DFT results

amorphous WO₃ slab with a surface OH density of 4.1 per nm², modeling the native oxide on tungsten, reaction Ru(tmm)(CO)3 → Ru(tmm)(CO)2* + CO (Ru(tmm)(CO)3 = tricarbonyl(trimethylenemethane)ruthenium) at a full inhibitor layer of trimethoxy(propyl)silane (bound by Si(nPr)(OMe)3 + H* → SiC5H13O2* + CH4O; 2.0 per nm²), surface cell area 1.46 nm², p = 10 Pa
functional: transition-state theory on optB88-vdW//r²SCAN+rVV10
remark: not checked against measurements; an unconfirmed saddle; one patch of a glass that a learned potential made; with estimated vibrations
log10 of the net rate per site in s⁻¹, ignoring competing reactions (150 °C): -17.4
log10 of the net rate per site in s⁻¹, ignoring competing reactions (250 °C): -14.2
log10 of the net rate per site in s⁻¹, ignoring competing reactions (350 °C): -12.0

bare Ru(0001) slab, reaction Ru(tmm)(CO)3 → Ru(tmm)(CO)2* + CO* (Ru(tmm)(CO)3 = tricarbonyl(trimethylenemethane)ruthenium) at a full inhibitor layer of thiophene (bound by thiophene → C4H4S*; 2.5 per nm²), surface cell area 1.57 nm², p = 10 Pa
functional: transition-state theory on optB88-vdW//r²SCAN+rVV10
remark: not checked against measurements; an unconfirmed saddle; the product can fall back, so it assumes a further step that takes 1 s; with estimated vibrations
log10 of the net rate per site in s⁻¹, ignoring competing reactions (150 °C): 0.4
log10 of the net rate per site in s⁻¹, ignoring competing reactions (250 °C): 0.0
log10 of the net rate per site in s⁻¹, ignoring competing reactions (350 °C): -1.7

amorphous MoO3 with 4.1 OH per nm² (a model of molybdenum's native oxide), reaction [C6H6N]* + MoCl5 → Cl* + [C6H6N]MoCl4 at a full inhibitor layer of aniline (bound by aniline + OH* → C6H6N* + H2O; 2.7 per nm²), less one molecule per cell,, 1.46 nm² cell, gas at 10 Pa
functional: transition-state theory on r²SCAN+rVV10
remark: not checked against measurements; a structure isn't fully relaxed; an inhibitor lifts off the surface, over an unknown barrier; from a constrained structure, not a true saddle; its electronic state is in doubt; one patch of a glass that a learned potential made; with estimated vibrations
log10 of the net rate per site in s⁻¹, ignoring competing reactions (250 °C): 2.2
log10 of the net rate per site in s⁻¹, ignoring competing reactions (400 °C): 4.0
log10 of the net rate per site in s⁻¹, ignoring competing reactions (550 °C): 3.7

amorphous Al2O3 with 7.2 OH per nm², reaction O-H* + Hf(NMe2)4 → O-Hf(NMe2)3* + HNMe2 (Hf(NMe2)4 = tetrakis(dimethylamido)hafnium) at a full inhibitor layer of aniline (bound by aniline + OH* → C6H6N* + H2O; 4.5 per nm²), less one molecule per cell,, 1.11 nm² cell, gas at 10 Pa
functional: transition-state theory on optB88-vdW//r²SCAN+rVV10
remark: not checked against measurements; from a constrained structure, not a true saddle; one patch of a glass that a learned potential made; the final products' energy is unknown; the slab has a lower form; with estimated vibrations
log10 of the net rate per site in s⁻¹, ignoring competing reactions (150 °C): -50.9
log10 of the net rate per site in s⁻¹, ignoring competing reactions (250 °C): -42.4
log10 of the net rate per site in s⁻¹, ignoring competing reactions (350 °C): -36.6

Si(100)-(2×1) with H-Si-Si-H surface dimers (one H per dimer atom), reaction MoO2Br2 → MoO2Br* + Br* (opening one of the surface's Si-Si bonds), surface cell area 1.18 nm², p = 10 Pa
functional: transition-state theory on rev-vdW-DF2//r²SCAN+rVV10
remark: this method missed its lab check on sticking probabilities; a lower path may exist; the product can fall back, so it assumes a further step that takes 1 s; with estimated vibrations
log10 of the net rate per site in s⁻¹, ignoring competing reactions (150 °C): -17.6
log10 of the net rate per site in s⁻¹, ignoring competing reactions (250 °C): -16.7
log10 of the net rate per site in s⁻¹, ignoring competing reactions (350 °C): -16.2
log10 of the net rate per site in s⁻¹, ignoring competing reactions (450 °C): -15.9

amorphous Si3N4 with 4.3 NH2 and 4.3 NH per nm², reaction N-H* + HfCp2Me2 → N-Hf(C5H5)2Me* + CH4 (HfCp2Me2 = bis(cyclopentadienyl)dimethylhafnium) at a full inhibitor layer of acetic acid (bound by AcOH + NH2* → C2H3O2* + NH3; 4.3 per nm²), 1.16 nm² cell, gas at 10 Pa
functional: transition-state theory on ωB97M-V//r²SCAN+rVV10
remark: not checked against measurements; from a constrained structure, not a true saddle; its edge-sharing tetrahedra may be unusually reactive; one patch of a glass that a learned potential made; the slab has a lower form; with estimated vibrations
log10 of the net rate per site in s⁻¹, ignoring competing reactions (150 °C): -13.2
log10 of the net rate per site in s⁻¹, ignoring competing reactions (250 °C): -11.3
log10 of the net rate per site in s⁻¹, ignoring competing reactions (350 °C): -10.0

hydroxylated m-ZrO₂(1̄11) with 4.5 × 10¹⁴ bridging OH/cm², reaction O-H* + Hf(MeCp)2Me2 → O-Hf(MeCp)2Me* + CH4 (Hf(MeCp)2Me2 = dimethylbis(methylcyclopentadienyl)hafnium), surface cell area 1.33 nm², p = 10 Pa
functional: transition-state theory on ωB97M-V//r²SCAN+rVV10
remark: r2SCAN+rVV10 missed its lab check on sticking probabilities; a lower path may exist
log10 of the net rate per site in s⁻¹, ignoring competing reactions (150 °C): 3.7
log10 of the net rate per site in s⁻¹, ignoring competing reactions (250 °C): 2.8
log10 of the net rate per site in s⁻¹, ignoring competing reactions (350 °C): 2.0
log10 of the net rate per site in s⁻¹, ignoring competing reactions (450 °C): 1.4

bare Mo(110) slab, reaction InMe3 → InMe2* + Me* (InMe3 = trimethylindium) at a full inhibitor layer of aniline (bound by aniline → C6H6N* + ½ H2; 2.6 per nm²), less one molecule per cell,, surface cell area 1.54 nm², p = 10 Pa
functional: transition-state theory on r²SCAN+rVV10
remark: not checked against measurements; an upper limit; other bonds change too; with estimated vibrations
log10 of the net rate per site in s⁻¹, ignoring competing reactions (150 °C): 4.3
log10 of the net rate per site in s⁻¹, ignoring competing reactions (250 °C): 4.3
log10 of the net rate per site in s⁻¹, ignoring competing reactions (350 °C): 4.2

bare Pt(111) slab, reaction RuCpEt(CO)2 → Ru(C5H5)(CO)2* + Et* (RuCpEt(CO)2 = dicarbonyl(cyclopentadienyl)(ethyl)ruthenium), surface cell area 1.07 nm², p = 10 Pa
functional: transition-state theory on r²SCAN+rVV10
remark: this method missed its lab check on sticking probabilities; a lower path may exist; its electronic state is in doubt; with estimated vibrations
log10 of the net rate per site in s⁻¹, ignoring competing reactions (150 °C): 2.0
log10 of the net rate per site in s⁻¹, ignoring competing reactions (250 °C): 3.8
log10 of the net rate per site in s⁻¹, ignoring competing reactions (350 °C): 4.1
log10 of the net rate per site in s⁻¹, ignoring competing reactions (450 °C): 4.1

amorphous SiO2 with 4.1 OH per nm², carrying the product of O-H* + MoOF4 → O-MoOF3* + HF, reaction MoOF3* + H2 → MoHF3(OH)*, 1.45 nm² cell, gas at 10 Pa
functional: transition-state theory on HSE06-D3(BJ)//r²SCAN+rVV10
remark: not checked against measurements; one patch of a glass that a learned potential made; the product can fall back, so it assumes a further step that takes 1 s; the slab has a lower form; with estimated vibrations
log10 of the net rate per site in s⁻¹, ignoring competing reactions (150 °C): -27.3
log10 of the net rate per site in s⁻¹, ignoring competing reactions (250 °C): -24.3
log10 of the net rate per site in s⁻¹, ignoring competing reactions (350 °C): -22.3
log10 of the net rate per site in s⁻¹, ignoring competing reactions (450 °C): -20.8

amorphous Si2N2O with 1.7 NH2, 3.4 OH and 3.4 NH per nm², reaction N-H* + GeH4 → N-GeH3* + H2, 1.18 nm² cell, gas at 10 Pa
functional: transition-state theory on rev-vdW-DF2//r²SCAN+rVV10
remark: this method missed its lab check on sticking probabilities; its edge-sharing tetrahedra may be unusually reactive; one patch of a glass that a learned potential made; the slab has a lower form; with estimated vibrations
log10 of the net rate per site in s⁻¹, ignoring competing reactions (150 °C): -17.2
log10 of the net rate per site in s⁻¹, ignoring competing reactions (250 °C): -13.8
log10 of the net rate per site in s⁻¹, ignoring competing reactions (350 °C): -11.4
log10 of the net rate per site in s⁻¹, ignoring competing reactions (450 °C): -9.7

wurtzite CoO(0001) with 5.7 bridging OH per nm² (a model of native cobalt oxide), reaction [C2H3O2]* + HfCl4 → Cl* + [C2H3O2]HfCl3* at a full inhibitor layer of acetic acid (bound by AcOH + OH* → C2H3O2* + H2O; 5.7 per nm²), surface cell area 1.40 nm², p = 10 Pa
functional: transition-state theory on optB88-vdW//r²SCAN+rVV10
remark: not checked against measurements; a higher saddle may lie on the way; an unconfirmed saddle; in the adsorbed product the ligand only bridges to the surface; the product can fall back, so it assumes a further step that takes 1 s; this method nearly closes the oxide's gap; with estimated vibrations
log10 of the net rate per site in s⁻¹, ignoring competing reactions (150 °C): 0.8
log10 of the net rate per site in s⁻¹, ignoring competing reactions (250 °C): 0.2
log10 of the net rate per site in s⁻¹, ignoring competing reactions (350 °C): -1.6